Computed values

Compound, Space group, Theory, Result
Sc2HfCuAu2Zn3, Amm2, DFT-r2SCAN, Vzz(Au) 24.6 ×10²¹ V/m²; Au-site field-gradient asymmetry parameter 0.49; magnitude of the Au quadrupole coupling constant 326 MHz; highest Au NQR frequency 169 MHz
CuAu2F8, P-1, r2SCAN+U+rVV10, Vzz(Au) -30.3 ×10²¹ V/m²; Au-site field-gradient asymmetry parameter 0.09